Simulation summary

We ran r²SCAN with HSE06 band edges on a Cu-on-Bi substitution in Aurivillius-phase strontium bismuth tantalum oxide (space group Cmc2_1) (remark: such peaks were too low in GaN; this method missed its lab check on levels) and found that its emission peak energy for radiative electron capture in charge state 0 is 1.20 eV.
When the complex formed by a Cd-on-Ga substitution and a Mn-on-Ga substitution in α-gallium mononitride (charge +1, spin 1, about Cs symmetry, nucleus: Mn with 4 N at 1.74 to 1.83 Å, part of the defect and with the most spin) is calculated with hybrid DFT (HSE06) (remark: transition-metal guests' couplings missed their lab check; the orbital term is left out, and may be large), the ⁵⁵Mn A-tensor principal component (smallest in magnitude) is -41.7 MHz, the ⁵⁵Mn A-tensor principal component (middle by magnitude) is -71.5 MHz, the largest-magnitude principal value of the ⁵⁵Mn hyperfine tensor is -102 MHz and the core-polarization contribution to the ⁵⁵Mn isotropic hyperfine constant is -272 MHz.
We ran HSE06-D3(BJ)//r²SCAN+rVV10 on the etch step F(g) → F (on the site's own Ge), with none of the surface's bonds parted (the first reaction of F• near the Ge-Ge back bond of (*Ge)3GeCl) on chlorine-terminated germanium (111) with one Ge-Cl bond per top-layer atom (simulation box with 1.25 nm² in-plane area) (remark: a state is metallic, and so sensitive to the k-mesh; its electronic state is in doubt; its k-points omit Γ, so the gap may be too wide; the etchant has already bound at the start; the saddle may be that of another motion) and found that its calculated thin-slab energy gap at the reaction saddle point, taking surface states into account is 0.00 eV.
When CH3CHCHC* → CH3CCHC* + H* on the Sc/Si-terminated ScSi(010) surface (lattice constants c < a < b) is calculated with rev-vdW-DF2 (remark: not checked against measurements), the ΔE of reaction with adsorbates at infinite separation is -0.10 eV.
We ran RPBE on diffusion of the pair of substitutional Co and a vacancy on Cu sites along the (112)[1-10] symmetric tilt grain boundary in θ-CuAl2 (remark: not checked against measurements; a path might leave an antisite behind; a lower path may exist) and found that its activation energy for migration along [1-10] is 2.41 eV, its activation energy for migration along [11-1] is 2.41 eV, its minimum migration barrier over directions, relative to the bulk value is 0.54 eV and its migration barrier in the easiest direction minus the bulk's, plus the segregation energy is -0.52 eV.
We ran HSE06 (partly with r²SCAN force constants) + T-matrix on an Al-on-Zn substitution in wurtzite zinc monoxide (space group P6_3mc) (charge state +1) (remark: not checked against measurements; the defect's scattering is probably a little low; a charged defect's resonance can depend on the cell's size) and found that its minimum resonant phonon-scattering frequency, sharp or broad, from the phase shifts δ(ω) is 5.4 THz.
When the etch step (*N)2GeF2 + HF(g) → (*N)GeF3···*NH (HF adding across the Ge-N back bond; once the site has reacted with 1 HF; Ge in place of the reacting Si atom; the site also has a dative bond to *NH2) on β-Si3N4(0001) with 6.0 NH2 and 6.0 NH per nm² (1.50 nm² cell) is calculated with rev-vdW-DF2//r²SCAN+rVV10 (remark: not checked against measurements), the E_ads of the reactant prior to reaction (more negative = stronger binding) is -0.87 eV, the energy of the product relative to the separated reactants is -0.47 eV and the best-site reaction energy, ΔE_r, with the separated reactants as the zero of energy is -0.63 eV.
We ran DFT (LDA) on polar orthorhombic (Pca21) ZrO2 with Al on 6.25% of the cation sites and compensating vacancies on 1.56% of the O sites, with the dopants filling adjacent cation planes in turn, normal to the polar phase's c axis (stress-free, Zr30Al2O63 cell, lowest unconstrained path found for polarization reversal in 32 formula units) (remark: not checked against measurements) and found that its ΔE_sw (switching barrier) is 29.4 meV per formula unit.
When the reaction HCl(g) → Cl* + H* (dissociative adsorption) at two atoms of one trimer (bare As and bare As) on (2×2) reconstruction of clean GaAs(111)B (slab model with a 1.66 nm² lateral cell) is calculated with RPBE//r²SCAN+rVV10 (remark: not checked against measurements), the adsorption energy before reaction, E(adsorbed) − E(separated) is -0.07 eV, the E(product) − E(separated reactants) is 1.21 eV and the E(product, best site found) − E(separated reactants) is 1.22 eV.
When the reaction O-Sb(NMe2)2* + H2S → O-Sb(NMe2)(SH)* + HNMe2 (co-reactant's ligand exchange; following O-H* + Sb(NMe2)3 → O-Sb(NMe2)2* + HNMe2; the grafted Sb is bonded to one O of the surface) on α-cristobalite SiO2(101) with 4.9 single silanols per nm² (1.63 nm² cell) is calculated with transition-state theory on HSE06-D3(BJ)//r²SCAN+rVV10 (remark: r2SCAN+rVV10 missed its lab check on barriers), the log₁₀ of the first-order rate constant for reaction from the adsorbed state, in s⁻¹, at 300 °C is 8.6 and the log₁₀ of the first-order rate constant for reaction from the adsorbed state, in s⁻¹, at 400 °C is 9.1.
We ran r²SCAN molecular dynamics on one impact of a neutral 15 eV Ar atom on clean Si0.5Ge0.5(100) with the p(2×2) buckled-dimer reconstruction (normal incidence, aimed at a point 0.1 Å from the middle of the widest gap between the top atoms, trajectory passing 0.51 Å from a Ge atom 2.9 Å below the top and 1.52 Å from a Ge atom 4.3 Å below the top, slab at 0 K, depth measured down from the host's highest atom, negative above it) (remark: one trajectory, not a mean) and found that its projectile kinetic energy at 48.7 fs is 2.50 eV, its projectile kinetic energy at 63.6 fs is 3.74 eV, its projectile kinetic energy at 91.8 fs is 3.84 eV, its projectile kinetic energy at 121.5 fs is 4.51 eV, its projectile kinetic energy at 161 fs is 5.30 eV and its projectile kinetic energy at 186.6 fs is 5.36 eV.
We ran PBE0-D3(BJ)//ωB97X-D3(BJ) on the pre-reactive complex in the gas-phase reaction of WBr5 with CH3CH(CH3)OH forming W(CH3CH(CH3)O)Br4 and HBr (multiplicity = 2) (remark: not checked against measurements; strong spin-orbit coupling is left out) and found that its enthalpy relative to the separated reactants at 298 K is -78.9 kJ/mol.
We ran DFT (r2SCAN) on a substrate-free layer, 1.88 nm thick, parallel to the (001) plane of iridium monosilicide (IrSi) (space group Pnma) (24 atomic layers thick, terminated on each side by Si 0.89 Å above the next Ir plane before relaxation, current in the [010] direction at 300 K) (remark: not checked against measurements) and found that its ballistic Landauer conductance per width is 15.2 G₀/nm, its ballistic conductance per unit cross-sectional area is 0.624 ×10¹⁵ S/m², its specific ballistic conductance (G/A) divided by its bulk value is 0.917 and its conductivity normalised by its bulk value at the same constant τ is 0.754.
When Mn migration by the vacancy mechanism in ScAl (space group Pm-3m) (on Al's site, paired with a vacancy of Al) is calculated with DFT (r2SCAN) (remark: not checked against measurements), the solute–vacancy binding energy (positive = attractive) is -0.03 eV.
We ran LAK on r²SCAN geometries on an In atom (bonded to 6 O; 3.94 Å from the defect) at interstitial H (charge -1; as a hydroxyl; nearest metals Ga at 2.3 Å, Ga at 2.5 Å, In at 2.6 Å, In at 3.1 Å and In at 3.2 Å) in amorphous oxide with a metal composition of In:Ga:Zn = 3:2:1 (remark: such values missed their lab check, which had only other elements; a learned potential made the glass; metals trap two of the electrons, and in HSE06 such forms are almost never as stable as charge +1; includes a lasting rearrangement of the glass) and found that its quadrupole coupling constant C_Q of ¹¹⁵In is -184 MHz.
We ran DD-PBE0 on HSE06 geometries on the complex formed by a B-on-Si substitution and N on the O site in sinoite (disilicon dinitride oxide) (charge 0, spin 1, about C1 symmetry, nucleus: N with 3 Si at 1.71 to 1.73 Å, 2.79 Å from the atom with the most spin) and found that its ¹⁴N isotropic hyperfine coupling constant is 2.67 MHz, its ¹⁴N dipolar HFCC A_dip (A∥ = A_iso + 2A_dip) is 1.11 MHz, its ¹⁴N quadrupole coupling constant e²qQ/h is -2.22 MHz and its N↑ − N↓ in the atom's Voronoi cell is 0.036 electrons.
We ran DFT (r2SCAN) on an In atom (bonded to 5 O; 3.10 Å from the defect) at interstitial H (charge +1; as a hydroxyl; nearest metals In at 2.6 Å, In at 2.7 Å, In at 2.7 Å, In at 2.8 Å and In at 2.8 Å) in amorphous oxide of In and Zn in the atomic ratio 5:1 (remark: not checked against measurements; a learned potential made the glass; without the cell's charged background, about 0.2 eV higher per unit of positive charge; with the core hole its sign may differ) and found that its ΔE_B(In 1s, initial state) with respect to the pristine-film In average is -0.01 eV and its initial-state In 1s core-level binding energy shift relative to the same atom in the defect-free structure is 0.12 eV.
When an O vacancy near the interface of amorphous Al2O3 on bixbyite In2O3(001) (4.8 Å into the bixbyite In2O3 from interface 2, at a site bonded to 4 In) is calculated with hybrid DFT (HSE06) (remark: one site in one model), the net spin moment of the cell at charge +2 is 0.00 μ_B and the smallest In-In interatomic distance across the vacant site (charge state +2) is 3.60 Å.
We ran DFT (LDA) on tetragonal HfO2 (P42/nmc) doped with nitrogen on 3.12% of the anion sites, charge-balanced by oxygen vacancies on 1.56% of the O sites (clamping: polar-phase (111) plane at 0% biaxial strain, orientation: lowest in energy for this phase, cell: Hf32O61N2) (remark: the same calculation in r2SCAN+rVV10 missed its lab check; the tetragonal cell is distorted, and is tetragonal only on average) and found that its total energy relative to the ferroelectric orthorhombic (Pca2_1) film is 45.9 meV per formula unit.
We ran DFT (r2SCAN) on an O atom (bonded to 1 In, 1 Ga and 1 Zn; 3.46 Å from the defect) at an O vacancy (charge 0; the missing O was bonded to 2 Ga; nearest metals Ga at 1.7 Å, Ga at 1.7 Å, Zn at 2.7 Å, Ga at 2.9 Å and Zn at 3.1 Å) in amorphous oxide with a metal composition of In:Ga:Zn = 1:4:1 (remark: not checked against measurements; a learned potential made the glass; with the core hole its sign may differ) and found that its ΔE_B(O 1s, initial state) with respect to the pristine-film O average is -0.32 eV and its initial-state O 1s core-level binding energy shift relative to the same atom in the defect-free structure is 0.12 eV.
We ran PBEsol ΔSCF on r²SCAN geometries on an O atom (bonded to 2 Mo at 1.97 to 2.08 Å and 1 La at 2.21 Å; bonded to the added La; 1.3 Å outside the electrode's outer plane) at La on Mo's site (1.6 Å into the amorphous SiO2 from the electrode's outer plane) in a stack of Mo(110)/a-SiO2/Mo(110) (+1.8 O/nm²) (remark: atoms' shifts narrowly missed their lab check; one small model of the interface; the stack has a lower, rebuilt form; includes a wider rearrangement of the stack; atoms move off their sites; the oxide's binding energies are probably too high) and found that its O 1s core-electron binding energy (CEBE) from the Fermi level, with one-line calibration to experiment is 530.31 eV.
When the gas-phase dissociative electron attachment e⁻ + MoMeCl5 → MoCl5 + CH3⁻ is calculated with CCSD(T)//ωB97X-D3(BJ) (remark: not checked against measurements; some of this molecule's thresholds have a large triples correction), the 0 K thermochemical limit for the reaction is 0.51 eV.
When the gas-phase dissociative electron attachment e⁻ + Mg(NHMe)(NEtMe) → Mg(NHMe)⁻ + NEtMe is calculated with B2GP-PLYP-D3(BJ)//ωB97X-D3(BJ) (remark: not checked against measurements), the 0 K thermochemical limit for the reaction is 1.95 eV.
When the complex formed by the H interstitial and the H interstitial in α-quartz germanium(IV) oxide (charge +1, spin 1/2, about C1 symmetry, nucleus: Ge with 4 O at 1.74 to 2.19 Å, with the most spin) is calculated with hybrid DFT (HSE06) (remark: this charge is never the stable one; the isotropic part lacks core polarization), the principal HFCC A(⁷³Ge), smallest in magnitude is -888 MHz, the ⁷³Ge principal hyperfine coupling constant of intermediate magnitude is -891 MHz and the principal ⁷³Ge HFCC of greatest magnitude is -933 MHz.